Calculated properties

MoRe₂W₂S₆Se₄ in Cm, no. 8 | r2SCAN+D3(BJ) | formation enthalpy: -0.65 eV atom⁻¹
Ni₂SrSi₂N in I4/mmm, no. 139 | HSE06 (remark: doubtful: it includes the strain energy of another functional's geometry) | formation enthalpy: -0.75 eV atom⁻¹
In3Se4 in R-3m, sheet, 1 layer | LDA | formation enthalpy: -0.50 eV atom⁻¹
AgAu₂ in Pnma, no. 62 | PBEsol | formation enthalpy: -0.05 eV atom⁻¹
RhCs₂F₆ in P3̄m1, no. 164 | OFR2 (remark: doubtful: it includes the strain energy of another functional's geometry) | formation enthalpy: -2.27 eV atom⁻¹
RhIrW₂ in P4/mmm, no. 123 | r²SCAN | formation enthalpy: -0.22 eV atom⁻¹
Fe5Co in P-3m1 | vdW-DF2 (remark: doubtful: it includes the strain energy of another functional's geometry) | formation enthalpy: 0.05 eV atom⁻¹
Te₆As₃P₅ in Pm, no. 6 | LDA (remark: doubtful: it includes the strain energy of another functional's geometry) | formation enthalpy: 0.12 eV atom⁻¹
Cs₂GeF₂Br₄ in I4/mmm, no. 139 | PBEsol | formation enthalpy: -1.77 eV atom⁻¹
Sn₄Pt₃ in R3̄m, no. 166 | HSE06 | formation enthalpy: -0.62 eV atom⁻¹
RuCaSrBaO₆ in F4̄3m, no. 216 | r2SCAN+D3(BJ) (remark: not the ground state) | formation enthalpy: -2.44 eV atom⁻¹
AsSe₂ in C2/m, no. 12 | LDA (remark: doubtful: it includes the strain energy of another functional's geometry) | formation enthalpy: -0.03 eV atom⁻¹
Zn₃Fe₃NbZr₅ in Cmm2, no. 35 | PBEsol | formation enthalpy: -0.21 eV atom⁻¹
SnHg₂Cu₄GeS₈ in Amm2, no. 38 | PBEsol | formation enthalpy: -0.33 eV atom⁻¹
Ga₃InSe₃S in Pm, no. 6 | r2SCAN+D3(BJ) | formation enthalpy: -0.68 eV atom⁻¹
CeYRh2P2 in Pc | optB88-vdW (remark: doubtful: it includes the strain energy of another functional's geometry) | formation enthalpy: -1.27 eV atom⁻¹